F at an interstitial site in low-density amorphous InGaZnO₄, ρ = 5.24 g cm⁻³, charge: -1, species: fluoride, F neighbors: Ga 2.00 Å, In 2.13 Å by r2SCAN (remark: a learned potential made the glass) → highest harmonic vibrational frequency of the defect atoms (host fixed) 401 1/cm, Bader charge of that F -0.77 e
F-doped amorphous In-Zn-O (one F_O, In:Zn = 1:3), charge +1, as a fluoride ion, with F bonded to Zn at 2.09 Å, In at 2.10 Å, Zn at 2.16 Å by r2SCAN (remark: a learned potential made the glass) → highest harmonic vibrational frequency of the defect atoms (host fixed) 412 1/cm, Bader charge of that F -0.79 e